Task: estimate the r²SCAN+U+rVV10 shifted to the HSE06 gap result for IrVI6 (P-31m).
Answer: long-wavelength index of refraction 2.51, optical dielectric constant 6.30, n(589 nm) 2.61, long-wavelength refractive-index anisotropy 0.245, optical anisotropy Δn (589 nm) 0.157 and absorption threshold for vertical transitions at α = 1 μm⁻¹ 1.84 eV

Task: estimate the r²SCAN shifted to the HSE06 gap result for Cu2ZrTeSe2 (#12).
Answer: long-wavelength index of refraction 3.35, optical dielectric constant 11.2, n(589 nm) 4.19, long-wavelength refractive-index anisotropy 0.127, optical anisotropy Δn (589 nm) 1.160 and absorption threshold for vertical transitions at α = 1 μm⁻¹ 1.03 eV

Task: estimate the r²SCAN shifted to the HSE06 gap result for Cs2HgSiF6 (#225).
Answer: long-wavelength index of refraction 1.60, optical dielectric constant 2.56, n(589 nm) 1.63, Abbe number 34, absorption threshold for vertical transitions at α = 1 μm⁻¹ 5.70 eV and theoretical absorption threshold measured from the band-gap energy 0.09 eV

Q: What does r²SCAN+rVV10 shifted to the HSE06 gap give for Tl3NdSb2Se6 (#12)?
A: The long-wavelength index of refraction is 3.73, the optical dielectric constant is 13.9, the n(589 nm) is 5.07, the long-wavelength refractive-index anisotropy is 0.060, the optical anisotropy Δn (589 nm) is 0.243 and the absorption threshold for vertical transitions at α = 1 μm⁻¹ is 1.52 eV.